Computed values

Within SevenNet-l3i5 (machine-learned potential), a Mo_Nb center in L21 AlRu2Nb (1 out of 8) is found to have a ΔE_sub of 0.7 eV.

Within PBEsol, the BeCsF3(100) surface [P212121] (9.6 Å thick) is found to have an EA of 0.8 eV.

Within HISS, Nb2PdTe6 [C2/m] is found to have a density of states within about 0.4 eV of the Fermi energy of 0.196 states/eV per atom.

Within r²SCAN, a P_C center (next to 2 Hf and 4 V) in VHf2C3 [I4/mmm] (1 out of 15) is found to have a density of states within about 0.4 eV of the Fermi energy of 0.302 states/eV per atom.